Simulation summary

When a Ga atom occupying a Si lattice site (site 1 of 2) in tetragonal HfZrSi₂O₈ in I4̄, No. 82 (site fraction 1/4) is calculated with PBE, the calculated energy of the lowest unoccupied state relative to the highest occupied state is 0.000 eV. When cubic PdTe₂ (palladium ditelluride) in Pa3̄, No. 205 is calculated with LDA, the calculated energy of the lowest unoccupied state relative to the highest occupied state is 0.000 eV.